Computed values

r2SCAN+rVV10 predicts that Br6RbScTl2 (R-3) has a V_zz(Rb) of 3.66 ×10²¹ V/m², an EFG asymmetry parameter η at the Rb site of 0.00, a magnitude of the Rb quadrupole coupling constant of 11.8 MHz, a highest NQR transition frequency for Rb of 5.91 MHz, a V_zz(Tl) of 1.80 ×10²¹ V/m² and an EFG asymmetry parameter η at the Tl site of 0.00. DFT (r2SCAN) predicts that HfN2Zn (I-42d) has a V_zz(Zn) of -0.089 ×10²¹ V/m², an EFG asymmetry parameter η at the Zn site of 0.00, a magnitude of the Zn quadrupole coupling constant of 0.263 MHz, a highest NQR transition frequency for Zn of 0.079 MHz, a V_zz(Hf) of -7.30 ×10²¹ V/m² and an EFG asymmetry parameter η at the Hf site of 0.00. DFT (r2SCAN) predicts that CuZnF5 (C2/c) has a V_zz(Cu) of 5.01 ×10²¹ V/m², an EFG asymmetry parameter η at the Cu site of 0.29, a magnitude of the Cu quadrupole coupling constant of 26.7 MHz, a highest NQR transition frequency for Cu of 13.5 MHz, a V_zz(Zn) of -5.54 ×10²¹ V/m² and an EFG asymmetry parameter η at the Zn site of 0.39. DFT (r2SCAN) gives AgSe6Ti3 (R-3) a V_zz(Ag) of -1.85 ×10²¹ V/m², an EFG asymmetry parameter η at the Ag site of 0.00, a V_zz(Se) of 5.65 ×10²¹ V/m² and an EFG asymmetry parameter η at the Se site of 0.53. DFT (r2SCAN) predicts that P3Sc8SeTe3 (R-3m) has a V_zz(P) of 0.33 ×10²¹ V/m², an EFG asymmetry parameter η at the P site of 0.99, a V_zz(Te) of -5.24 ×10²¹ V/m², an EFG asymmetry parameter η at the Te site of 0.23, a V_zz(Se) of -1.56 ×10²¹ V/m² and an EFG asymmetry parameter η at the Se site of 0.00. DFT (r2SCAN) predicts that C2RhTa4 (Cmcm) has a V_zz(Rh) of 10.7 ×10²¹ V/m², an EFG asymmetry parameter η at the Rh site of 0.88, a V_zz(C) of -0.30 ×10²¹ V/m² and an EFG asymmetry parameter η at the C site of 0.28. DFT (r2SCAN) predicts that Y2PtCu (Pmn21) has a V_zz(Cu) of -4.95 ×10²¹ V/m², an EFG asymmetry parameter η at the Cu site of 0.60, a magnitude of the Cu quadrupole coupling constant of 26.3 MHz and a highest NQR transition frequency for Cu of 13.9 MHz. DFT (r2SCAN) predicts that Co6Nb5Ta2 (R-3m) has a V_zz(Ta) of -13.6 ×10²¹ V/m², an EFG asymmetry parameter η at the Ta site of 0.26, a magnitude of the Ta quadrupole coupling constant of 1045 MHz, a highest NQR transition frequency for Ta of 222 MHz, a V_zz(Co) of 1.70 ×10²¹ V/m² and an EFG asymmetry parameter η at the Co site of 0.22.